Calculated properties

Q: What does r²SCAN+U give for UInTl$_2$I$_6$ (R3, rhombohedral)?
A: The electron mass (in the ab plane) is 1.6 m_e and the electron mass (along c) is 0.99 m_e.

Q: What does r²SCAN+rVV10 give for Al$_4$InSe$_7$ (Pmn2$_1$, orthorhombic)?
A: The electron mass (along a) is 4.4 m_e, the electron mass (along c) is 13 m_e and the electron mass (along b) is 13 m_e.

Task: estimate the r²SCAN+rVV10 result for K2AgCl4 (P4/mmm).
Answer: electron mass (in the ab plane) 5.0 m_e

Task: estimate the r2SCAN meta-GGA result for ThCe$_2$O$_6$ (Immm, orthorhombic).
Answer: electron mass (along a) 6.9 m_e, electron mass (along b) 9.6 m_e and electron mass (along c) 18 m_e

Q: What does r2SCAN meta-GGA give for BiGa$_2$AlB$_4$O$_{12}$ (C2, monoclinic)?
A: The electron mass (at 18° from c) is 0.92 m_e, the electron mass (along b) is 1.1 m_e and the electron mass (at 18° from the normal to the bc plane) is 1.3 m_e.

Task: estimate the r2SCAN meta-GGA result for PdGeSbO$_6$ (C2/c, monoclinic).
Answer: electron mass (at 20° from [101]) 0.52 m_e, electron mass (at 11° from [10−1]) 1.9 m_e and electron mass (along b) 2.8 m_e

Q: What does r2SCAN meta-GGA give for calcium dialuminate (CaAl$_4$O$_7$) (Pmn2$_1$, orthorhombic)?
A: The electron mass (along b) is 0.45 m_e, the electron mass (along a) is 0.47 m_e and the electron mass (along c) is 0.48 m_e.

Q: What does r²SCAN+rVV10 give for FeGd$_6$Cl$_{10}$ (P-1, triclinic)?
A: The electron mass (at 13° from [10−1]) is 24 m_e and the electron mass (at 20° from b) is 47 m_e.

Task: estimate the r²SCAN+rVV10 result for InYPbCl$_6$ (P-31c, trigonal).
Answer: electron mass (in the ab plane) 1.4 m_e and electron mass (along c) 3.0 m_e

Task: estimate the r²SCAN+rVV10 result for PaSc$_3$Tl$_3$Se$_8$ (R-3m, rhombohedral).
Answer: electron mass (in the ab plane) 2.5 m_e and electron mass (along c) 3.9 m_e

Task: estimate the r2SCAN meta-GGA result for BaHgF4 (C2/c).
Answer: electron mass (at 10° from a) 0.62 m_e, electron mass (along b) 0.68 m_e and electron mass (at 10° from the normal to the ab plane) 0.76 m_e

Task: estimate the r²SCAN+rVV10 result for orthorhombic antimony trisulfide.
Answer: electron mass (along b) 0.18 m_e, electron mass (along c) 1.1 m_e and electron mass (along a) 6.2 m_e

Task: estimate the r²SCAN+rVV10 result for C$_{10}$H$_{22}$Cl$_4$N$_2$Pt (P2$_1$/c, monoclinic).
Answer: electron mass (along c) 2.2 m_e and electron mass (along b) 3.1 m_e

Q: What does r2SCAN meta-GGA give for FeCe2BaS5 (I4/mcm)?
A: The electron mass (in the ab plane) is 12 m_e and the electron mass (along c) is 2.2 m_e.

Q: What does r2SCAN meta-GGA give for NdV$_2$O$_9$I (Pbcm, orthorhombic)?
A: The electron mass (along c) is 1.8 m_e and the electron mass (along a) is 39 m_e.

Task: estimate the r2SCAN meta-GGA result for YCa$_2$SbO$_6$ (Pc, monoclinic).
Answer: electron mass (along b) 0.51 m_e, electron mass (along a) 0.51 m_e and electron mass (normal to the ab plane) 0.58 m_e

Task: estimate the r2SCAN meta-GGA result for lanthanum tantalate (LaTaO$_4$) (P2$_1$/c, monoclinic).
Answer: electron mass (along c) 0.35 m_e and electron mass (along b) 0.73 m_e

Q: What does r²SCAN+rVV10 give for NH$_4$H$_2$PO$_4$ (P2$_1$2$_1$2$_1$, orthorhombic)?
A: The electron mass (along c) is 0.55 m_e, the electron mass (along a) is 0.55 m_e and the electron mass (along b) is 0.57 m_e.

Task: estimate the r2SCAN meta-GGA result for BaCu4S3 (Pnma).
Answer: electron mass (along a) 0.50 m_e, electron mass (along b) 0.57 m_e and electron mass (along c) 0.69 m_e

Task: estimate the r²SCAN+U+rVV10 result for ilesite (MnSO$_4$·4H$_2$O).
Answer: electron mass (at 3° from c) 0.50 m_e and electron mass (across that direction) 0.51 m_e

Q: What does r²SCAN+rVV10 give for Tl2GeCl4 (I4/mmm)?
A: The electron mass (in the ab plane) is 0.21 m_e and the electron mass (along c) is 24 m_e.

Task: estimate the r2SCAN meta-GGA result for In$_2$Ba$_3$TeO$_9$ (Immm, orthorhombic).
Answer: electron mass (along a) 0.24 m_e, electron mass (along b) 0.25 m_e and electron mass (along c) 0.25 m_e

Q: What does r²SCAN+rVV10 give for MnSb$_4$S$_7$ (C2/m, monoclinic)?
A: The electron mass (along b) is 0.15 m_e, the electron mass (along a) is 0.20 m_e and the electron mass (normal to the ab plane) is 1.5 m_e.

Q: What does r2SCAN meta-GGA give for GeS$_2$O$_6$ (P2$_1$/c, monoclinic)?
A: The electron mass (at 13° from [10−1]) is 0.54 m_e, the electron mass (at 23° from [101]) is 0.70 m_e and the electron mass (along b) is 0.75 m_e.